First-principles data

Sr₂Rh₃PtGa₄ (P-4m2), Sn dopant on a Ga site (site 2 of 3), sublattice concentration 1/16 / r²SCAN / density of states within about 0.4 eV of the Fermi level: 0.397 states/eV per atom
PdIn (Pm-3m), Pt dopant on an In site, sublattice concentration 1/16 / GGA-PBEsol / density of states within about 0.4 eV of the Fermi level: 0.361 states/eV per atom
ZrPtAl (P-62c) / r2SCAN+SOC / density of states within about 0.4 eV of the Fermi level: 0.427 states/eV per atom
TaSn4S7Se3 (P3m1), neutral Sn-on-Se antisite (site 2 of 3), 45-atom cell / rVV10 / density of states within about 0.4 eV of the Fermi level: 0.282 states/eV per atom
Ru₃Co (P-6m2), neutral antisite Co on the Ru sublattice (next to 3 Co and 9 Ru), periodic cell with 36 atoms / GGA-PBEsol / density of states within about 0.4 eV of the Fermi level: 0.979 states/eV per atom / spin polarisation near the Fermi level: -4.36 % / net spin moment of the cell: 11.22 μB / largest spin moment on one atom: 1.328 μB
Sr6AgIn (C2/m), neutral H interstitial, 32-atom cell / r²SCAN / density of states within about 0.4 eV of the Fermi level: 0.891 states/eV per atom
MnGa₆ (Cmcm) / r²SCAN / density of states within about 0.4 eV of the Fermi level: 0.290 states/eV per atom
Ta₂WAlC₂ (P3m1), Hf dopant on a Ta site (site 3 of 4), sublattice concentration 1/16 / HSE (remark: doubtful: the cells may differ in a second way, such as a distortion that only some of them made, so their differences needn't come from the stated change) / density of states within about 0.4 eV of the Fermi level: 0.251 states/eV per atom
delta-WC / HSE / density of states within about 0.4 eV of the Fermi level: 0.094 states/eV per atom
TaNb₃Mo (P-1) / r2SCAN+SOC / density of states within about 0.4 eV of the Fermi level: 1.066 states/eV per atom
MgInVCl6 (P312), neutral Cl vacancy, 27-atom cell / r2SCAN+rVV10 / density of states within about 0.4 eV of the Fermi level: 0.202 states/eV per atom / spin polarisation near the Fermi level: 99.03 % / net spin moment of the cell: 7 μB / largest spin moment on one atom: 2.163 μB
Ca2LaIr (Pnma) / HSEsol / density of states within about 0.4 eV of the Fermi level: 0.631 states/eV per atom
Ti8Ga4CN3 (P-3m1), Al substituting for Ga (site 1 of 2), 25% Al / DFT-LDA / density of states within about 0.4 eV of the Fermi level: 0.430 states/eV per atom
Hf3Mn3GaSb2 (P-62m) / rev-vdW-DF2 / density of states within about 0.4 eV of the Fermi level: 0.726 states/eV per atom / spin polarisation near the Fermi level: -31.83 % / largest spin moment on one atom: 2.868 μB
SrLaIr (P2₁/m), Au dopant on an Ir site, sublattice concentration 1/8 / HSE / density of states within about 0.4 eV of the Fermi level: 0.492 states/eV per atom
Pd₂CuSn (P4/mmm), neutral vacancy on the Cu sublattice, periodic cell with 32 atoms / GGA-PBEsol / density of states within about 0.4 eV of the Fermi level: 0.367 states/eV per atom